First-principles data

* substrate-free Hf0.5Zr0.5O2 film 5 cation layers thick, cut parallel to the (-111) plane of the monoclinic P21/c crystal, alternating Hf and Zr planes, 1 HF adsorbed per 44 Å² cell on each surface: PBEsol on r²SCAN+rVV10 geometries (remark: not checked against measurements; sensitive to the arrangement of H) magnitude of the difference between its faces' vacuum levels 0.08 eV
* t-HfO2 (110) slab in vacuum (P42/nmc, 4 cation layers), indices for (a, b, c) = (3.6, 3.6, 5.2) Å, 2 H2O(ads) per 26 Å² on each side: PBEsol on r²SCAN+rVV10 geometries (remark: not checked against measurements; sensitive to the arrangement of H) magnitude of the difference between its faces' vacuum levels 0.00 eV